Simulation summary

melt-quenched amorphous Ga₀.₃₈Sn₀.₃₃In₀.₂₉O₁.₆₆₅ | r²SCAN+rVV10 (remark: a learned potential made the glass) | clamped-ion relative permittivity 4.09 | ε_static 14.4
melt-quenched amorphous Zn₀.₆₁Sn₀.₃₂Al₀.₀₇O₁.₃₅₅ | r²SCAN+rVV10 (remark: a learned potential made the glass) | clamped-ion relative permittivity 4.14 | ε_static 13.9